Simulation summary

Ni incorporated on the Cu sublattice in CuHg2GaTe4 (I-42m) (1/4 substitution) was studied in HSE06 (remark: doubtful: it includes the strain energy of another functional's geometry), where its ΔE_sub equals 0.09 eV.
A neutral Ba vacancy in BaCoTaO5 (C2/c) (32-atom cell) was studied in HSE06, where its average outward displacement of the defect's nearest neighbors equals 0.056 angstrom and its largest atomic shift in the host crystal equals 0.260 angstrom.
the Cs2CaI4 (100) surface (I4/mmm) (9.1 Å slab) was studied in SevenNet-0 (machine-learned potential), where its surface energy equals 0.07 J m⁻².
Within PBEsol, Ti4SnTe8 (F-43m) is found to have a total magnetic moment per atom of 0.16 μB/atom.
A neutral Cu-on-Al antisite (next to 6 Al, 4 Cu and 2 Pt) in Pt3Cu2Al3 (P4mm) (32-atom cell, from the pure elements) was studied in PBEsol, where its E_f equals 0.21 eV.
Within r2SCAN, Au incorporated on the Rh sublattice in Hf2RhAl3 (R-3m) (1/4 substitution) is found to have a D(E) averaged from about 0.4 eV below to about 0.4 eV above EF of 0.663 states/eV per atom.
Within HSE06, Hg incorporated on the Au sublattice (site 4 of 7) in Au13Cu3 (Amm2) (1/26 substitution) is found to have a ΔE_sub of 0.01 eV.
Within PBEsol, As incorporated on the Sn sublattice in HfPd9Sn2 (P4/mmm) (1/4 substitution) is found to have a D(E) averaged from about 0.4 eV below to about 0.4 eV above EF of 0.321 states/eV per atom.
The neutral Fe self-interstitial in YFePdSi2 (I-4m2) (relative to the pure elements, supercell of 25 atoms) was studied in PBEsol, where its E_f equals 2.39 eV.
Within MS0, a neutral Au vacancy in Ti6PtAu (Pm-3) (cell size N_atoms = 32) is found to have a D(E) averaged from about 0.4 eV below to about 0.4 eV above EF of 1.127 states/eV per atom.
the RbSrSb (100) surface (P4/nmm) (14.0 Å slab) was studied in HSEsol, where its theoretical min. direct gap equals 1.344 eV.
A freestanding sheet of HfZrTiTe6 (Cm) (1L) was studied in TASK, where its electron work function equals 4.66 eV.
the Sc3ZnAl3Si2 (10-10) surface (P-62m) (5.8 Å slab) was studied in PBEsol (remark: doubtful), where its electron work function equals 3.39 eV.
Within r2SCAN, the Hf2GaC (11-20) surface (R-3m) (8.1 Å slab) is found to have an electron work function of 3.33 eV.
Within SCAN+rVV10, YSc2Ag3S6 (P31m) is found to have an electron effective mass m* of 0.75 m0.
Within r2SCAN, Na incorporated on the Zr sublattice (next to 12 Al and 4 Zr) in YZr3Al8 (R3m) (1/12 substitution) is found to have an a of 5.371 angstrom, a cell parameter along the c axis of 26.36 angstrom, an average of the 16 shortest interatomic distances from the doping site of 3.205 angstrom and a change in average atomic volume of 0.536 %.